an O vacancy near the interface of amorphous Y2O3 on amorphous SiO2, 0.7 Å into the amorphous Y2O3 from interface 1, total charge +1, reaction: H in the O vacancy → the vacancy + H on a nearby anion / HISS + transition-state theory with a kT/h prefactor (remark: one path at one site in one model; not checked against measurements) / log10 of the ZPE-corrected forward rate constant in s⁻¹ at 125 °C: -23.7 / log10 of the ZPE-corrected forward rate constant in s⁻¹ at 400 °C: -8.5
Pt3Bi2S2 [I213], r2SCAN structure / r²SCAN with spin–orbit coupling + Boltzmann transport with a constant relaxation time (remark: the same calculation in r2SCAN missed its lab check on Hall coefficients for a constant mean free path) / ordinary Hall coefficient for ωcτ ≪ 1 at 295 K (RH < 0 for electrons): 9.65 ×10⁻¹⁰ m³/C
the product complex of the gas-phase ligand exchange MoO2Cl2 + Zn(C2H5)2 → MoO2(C2H5)Cl + Zn(C2H5)Cl, singlet / r²SCAN-D4//ωB97X-D3(BJ) (remark: not checked against measurements) / relative enthalpy ΔH at 298 K (isolated reactants taken as zero): -98.2 kJ/mol
the gas-phase silylation SiBr4 + SiH4 → SiH3SiBr3 + HBr / PW6B95-D3(BJ)//ωB97X-D3(BJ) (remark: not checked against measurements) / enthalpy barrier at 298 K with respect to the free reactants on the singlet potential energy surface: 234.3 kJ/mol
bare Ru(0001) substrate, ordered monolayer of the phosphonic acid C8H19O3P (R-PO(OH)2 → RPO3H* + ½ H2, R = octyl), 3.97 molecules per square nanometre, with 1 in the computational cell / r²SCAN+rVV10 on rev-vdW-DF2 geometries (remark: this kind of calculation missed its lab check; such changes were mostly too negative) / work function shift ΔΦ on coating: -2.51 eV
low-cristobalite SiO2 (101) facet terminated by single silanols at 4.9/nm², Cl atom (in Cl2H2MoO2; bonded to Mo; accepting 2 H bonds from O) of the adsorbed product of the step O-MoCl3(OH)* + H2O → O-MoCl2(OH)2* + HCl (earlier: MoCl5 binds at O-H and loses Cl as HCl, then H2O replaces the grafted group's Cl with OH, releasing HCl), areal coverage of 0.61 per square nanometer / r²SCAN on r²SCAN+rVV10 geometries (remark: the product may have lower forms) / initial-state Bader charge of Cl (no core hole): -0.62 e / Bader charge on Cl in the core-hole state, including the charge of the hole: 0.06 e / ΔN_Bader of the adsorbate (core-hole state minus ground state, overestimates charge transfer): 0.17
bare α-Al2O3 (0001) substrate, surface Al atom (bonded to 6 O; 0.7 Å below the adsorbate-free surface's top heavy atom) beside reacted SiMeCl3 (split into CH3Cl2Si (on Al and O) and Cl (on Al)), areal coverage of 0.73 per square nanometer / PBEsol ΔSCF on r²SCAN+rVV10 geometries (remark: its lab check passed, but had no case like this; other products may be lower) / Al 2p3/2 relative binding energy (substrate line set to zero): 0.15 eV
P42/nmc-phase Hf0.5Zr0.5O2 whose cation sites are 12.5% Sb and whose O sites are 3.12% vacant, the vacancies compensating the dopant, zero stress, one Hf14Zr14Sb4O62 special quasirandom structure (SQS) / r²SCAN+rVV10 (remark: this method missed its lab check; the tetragonal cell is distorted, and is tetragonal only on average) / relative energy with respect to the ferroelectric Pca2_1 phase: -16.1 meV per formula unit
reaction 15/2 Mo3Si(s) + Mo(N(CH3)2)4(g) → 3/2 Mo5Si3(s) + Si3N4(s) + 8 Mo2C(s) + 12 H2(g) / RPBE//rev-vdW-DF2 (remark: this method missed its lab check, putting depositions too far uphill) / electronic energy of reaction: -2.05 eV / free energy of reaction, ΔGr, at 200 °C and a partial pressure of 1 bar for each gas: -10.44 eV / free energy of reaction, ΔGr, at 300 °C and a partial pressure of 1 bar for each gas: -11.64 eV / free energy of reaction, ΔGr, at 400 °C and a partial pressure of 1 bar for each gas: -12.87 eV
InGaZnO4 (amorphous, low density, 5.24 g/cm³), Ga atom (bonded to 4 O; 2.94 Å from the defect) at interstitial H (charge -1; as H on metal; nearest metals Ga at 1.6 Å, In at 2.0 Å, Ga at 2.9 Å, Ga at 3.1 Å and Ga at 3.1 Å) / r²SCAN (remark: such values missed their lab check; a learned potential made the glass; usually not the lowest form at this charge) / NQCC C_Q for Ga-71: -20.1 MHz / quadrupolar asymmetry: 0.33
α-gallium(III) nitride, niobium dopant on a gallium site (Nb_Ga), spin-polarized, total moment 0 μB at charge state +2 and 1 μB at charge state +1 / HSE06 (remark: such barriers missed their lab check, and real ones can be far lower) / Marcus barrier for conduction-band electron capture by the +2 charge state: 0.01 eV / ΔEb for hole capture, q = +1 (classical, from potential energy curves along the configuration coordinate): 1.11 eV / non-radiative hole-capture barrier by Marcus theory, starting from charge state +1: 1.10 eV
gas-phase dissociative electron attachment e⁻ + HfCl2(NMe2)2 → HfCl2(NMe2)⁻ + NMe2 / r²SCAN-D4//ωB97X-D3(BJ) (remark: not checked against measurements) / thermodynamic energy threshold E_thr at 0 K: 3.29 eV
the reaction SiN(CH3)2* + H* → HN(CH3)2* + Si* on Mo/Si-terminated tetragonal MoSi2(110) / harmonic transition-state theory on rev-vdW-DF2 (remark: this method missed its lab check on barriers) / log10(kf/s⁻¹) at 200 °C, per site at unit coverages: -1.3 / log10(kf/s⁻¹) at 300 °C, per site at unit coverages: 1.2 / log10(kf/s⁻¹) at 400 °C, per site at unit coverages: 3.0 / log10 of the backward rate constant in site⁻¹ s⁻¹ at 300 °C and unit coverages: -0.1
As_In defect in a free-standing InSe monolayer / rev-vdW-DF2 (remark: such values missed their lab check) / trap level Et − Ev (2+/+): -0.30 eV / trap depth Ec − Et (2+/+): 1.76 eV / ε(+2/+1) − E_vac: -6.46 eV / trap level Et − Ev (−/2−): 2.35 eV / trap depth Ec − Et (−/2−): -0.89 eV / ε(-1/-2) − E_vac: -3.81 eV
HF-dosed m-HfO2(-111), initially clean, at an uptake of 10.7 HF nm⁻², 1.31 nm² slab cell / r²SCAN+rVV10 (remark: a rebuilt layer, which a real surface needn't reach) / pre-modification mean Bader charge of surface Hf that becomes bonded to 1 added F: 2.70 e / q_Hf from Bader analysis, averaged over surface Hf with 1 bonded added F, after modification: 2.75 e / starting mean length of the surviving Hf–O back bonds at surface Hf to which 1 added F will be bonded: 2.129 Å / final mean length of surviving Hf–O back bonds at surface Hf coordinated by 1 added F: 2.148 Å
amorphous gallium zinc oxide (1:1 Ga:Zn) with one O replaced by Cl, charge +1, as a chloride ion, with Cl bonded to Ga at 2.22 Å, Zn at 2.32 Å, Zn at 2.41 Å / r²SCAN (remark: a learned potential made the glass) / highest harmonic vibrational frequency of the defect atoms (host fixed): 323 cm^-1 / QTAIM charge of that Cl atom: -0.60 e
3C-SiC [F-43m], Pt on C's site, charge +2, no free-carrier scattering, 1e20 defects/cm³ / PBEsol (partly with r²SCAN force constants) + T-matrix and Boltzmann transport (remark: the same calculation in r2SCAN missed its lab check on dopants that give free carriers; the defect's scattering is probably a little low; from a small supercell, whose images affect the defect strongly) / κ_lat at 300 K with the defect modeled as a pure force-constant perturbation: 264 W/(m·K)
bixbyite indium sesquioxide, nickel dopant on an indium site (Ni_In), lowest formation energy configuration for each q / HSE06 (remark: not checked against measurements) / lowest principal elastic dipole moment at charge +1 and EF = Ev (positive sign: defect expands the lattice): -14.8 eV / intermediate principal value of the force dipole tensor (elastic dipole, positive for dilation of the crystal) in the +1 charge state, EF at the valence band top: -14.8 eV / largest principal value of the elastic dipole tensor in charge state +1 with the Fermi level at the VBM (positive for lattice expansion): -10.6 eV
CH2CCH* fragmentation step giving CH2C* + CH* on a TiN(100) slab with an N/Ti mixed termination / rev-vdW-DF2 (remark: not checked against measurements) / reaction energy relative to isolated adsorbed species, without coadsorbate interactions: 1.54 eV
gas-phase oxidative-addition pathway from Ni(CO)3 + H2 to NiH2(CO)3 / transition-state theory with Eckart tunneling on r²SCAN-D4//ωB97X-D3(BJ) (remark: the same calculation in ωB97M-V missed its lab check on rates; may be far slower at low pressure) / log10 of the high-pressure-limit rate constant (cm³ molecule⁻¹ s⁻¹) at 100 °C: -30.6 / log10 of the high-pressure-limit rate constant (cm³ molecule⁻¹ s⁻¹) at 200 °C: -26.6 / log10 of the high-pressure-limit rate constant (cm³ molecule⁻¹ s⁻¹) at 300 °C: -24.0 / log10 of the high-pressure-limit rate constant (cm³ molecule⁻¹ s⁻¹) at 400 °C: -22.1
the aqueous equilibrium [Sb(OH)3] + C5H8O2 ⇌ [Sb(C5H7O2)(OH)2] + H2O, ligand, in any protonation state: acetylacetonate / r²SCAN-D4/SMD//B3LYP-D4 with no outer waters (remark: not checked against measurements, and ωB97M-V/SMD's mean absolute error on binding constants is 8.1 log units) / log K at 25 °C: -0.8
aqueous cleavage of the Ga-O bond of Ga(OH)2(H2O)-OIn(OH)2(H2O) (a cluster model of an oxide of In, Ga, Zn or Sn, such as IGZO or ITO) by F⁻, explicit solvation by 3 further H2O, 1 mol dm⁻³ etchant, mechanism in which the metal first coordinates the new ligand / r²SCAN-D4/SMD//B3LYP-D4 (remark: this method missed its lab check; the change with temperature is unreliable; the metal has fewer neighbors than in many solids, so may react far more easily than its film; the metal may hold too few waters; ωB97M-V's barriers on metals are below measured ones; forms with a further bridge, which can be much lower, were left out) / log10 of the per-bond transition state theory rate in s⁻¹ at 80 °C in 1 M etchant: 9.0
β-trisilicon tetranitride, nitrogen on the silicon site (N_Si), spin-polarized, total moment 0 μB at charge state +1 and 1 μB at charge state 0 / HSE06 / offset ΔQ of the potential energy curve minima for charge states +1 and 0: 3.17 amu^½ Å / maximum atomic displacement between charge states +1 and 0: 0.42 Å
Sr/Sn co-substituted wurtzite AlN with cation-site fractions of 4.17% Sr and 4.17% Sn, zero stress, one Al44Sr2Sn2N48 special quasirandom structure (SQS) / r²SCAN+rVV10 / ECN of Al: 4.0 / mean bond length at Al sites: 1.898 Å / ECN of Sr: 4.0 / mean bond length at Sr sites: 2.344 Å / ECN of Sn: 4.0 / mean bond length at Sn sites: 2.044 Å